Crystal  System  Theory  Remark  Result
As on Ga's site near the interface of Al2O3 on cation-terminated In0.5Ga0.5As(001)  0.6 Å into the In0.5Ga0.5As from interface 1, the upper cation-terminated (001) face of In0.5Ga0.5As against Al2O3, at a site bonded to 2 As + 2 O  DFT-HSE06  one site in one model; this method missed its lab check  isotropic As-75 hyperfine coupling of the atom with the most spin (charge state +1) 167.0 MHz
As substituting for Ga near the pseudomorphic In₀.₅Ga₀.₅As/InP(001) interface  5.2 Å deep in In₀.₅Ga₀.₅As, measured from interface 1, 4-fold coordinated by As  DFT-HSE06  one site in one model; this method missed its lab check  isotropic As-75 hyperfine coupling of the atom with the most spin (charge state +1) 251.0 MHz
As dangling bond (backed by two Ga and one As) with added NH2 near the interface of Al2O3 on As-terminated GaAs(001)  interface 2: GaAs(001)/Al₂O₃, lower GaAs face, As termination, 1.2 Å into GaAs  DFT-HSE06  one site in one model; the passivant also bonds to other atoms; this method missed its lab check  isotropic As-75 hyperfine coupling of the atom with the most spin (charge state -1) 586.4 MHz